Simulation summary

Formula  Symmetry  Case  expt.  Theory  Result
KO₈Ta₃  No. 63  -  -  r2SCAN+rVV10  bulk modulus K 74 GPa
AlAu₃Pt₅  No. 12  -  -  r²SCAN  shear modulus μ 34 GPa; Young's modulus 97 GPa
CaO₆SiTe(0001) slab  No. 182  -  -  r²SCAN  surface energy σ 1.14 J/m^2
CuLiNiSb₂Zn  No. 129  -  -  r2SCAN+rVV10  shear modulus μ 33 GPa; Young's modulus 86 GPa
C15 CaAl2  Fd-3m  -  -  RPBE  N adsorption energy (RPBE) -1.11 eV
SeZn  No. 164  -  SeZn (F-43m): formation enthalpy -0.845 eV/atom (298 K)  r²SCAN  E_form -0.66 eV per atom
CoI₂LuSbSc(112̄0) slab  No. 160  spin polarisation off  -  r2SCAN+rVV10  surface energy σ 0.90 J/m^2
As₂₄BeHfMg₁₁Si₁₁  No. 1  -  -  r2SCANh  calculated energy gap 2.08 eV
HfMo₇N₁₂(114̄) slab  No. 8  -  -  PBEsol  surface energy σ 1.87 J/m^2
AgBaS₃Y  No. 63  -  -  HSE06  calculated energy gap 2.51 eV
Mn2Al  I4/mmm  -  -  r²SCAN  mean E_vac for a set of vacancies 1.77 eV
InS₁₂Se₆TaW₈  No. 194  -  -  r2SCAN+rVV10  calculated energy gap 1.46 eV